Simulation summary

| crystal | symmetry | case | theory | remark | result |
|---|---|---|---|---|---|
| normal spinel MgAl2O4 | - | Sn substitutional on Mg, with the pure elements as reservoirs | rev-vdW-DF2 with HSE06 band edges | not checked against measurements | formation energy with the Fermi level at midgap 5.20 eV; defect charge state q (E_F at midgap) 2 e |
| SiC | No. 186 | interstitial lithium at the basal 90° Shockley partial with an silicon core, 4H polytype, Burgers vector 1/3⟨1-100⟩, line along ⟨11-20⟩, glide plane (0001), core structure: glide set, with the double-period reconstruction, one defect per 12.3 Å of line | HSE06 on r2SCAN geometries | not checked against measurements | thermodynamically stable defect charge state at the core, midgap Fermi level 1 e; most stable charge state in the bulk with the Fermi level at mid-gap 1 e |
| bare Al(111) | - | band of the C-H stretch of CH bonded to two C and Ru (5 modes per cell) at the reacting site after the step RuCp2 → Ru(C5H5)* + C5H5*, 1.1 nm² cell | rev-vdW-DF2 | the product may have lower forms | average bond length for the stretching mode 1.090 angstrom |
| CH3CH2OH* dissociating to CH3CH2O* + H* on Ru(0001) at 3.1 Me-amd/nm² | - | 1.59 nm² cell, Me-amd: N,N'-dimethylacetamidinate | harmonic transition-state theory on optB88-vdW//rev-vdW-DF2 | the same calculation in rev-vdW-DF2 missed its lab check on clean surfaces' barriers; any barrier to entering the layer is left out | log10 of the reactive sticking coefficient at 300 °C, neglecting site blocking by the layer -5.2 |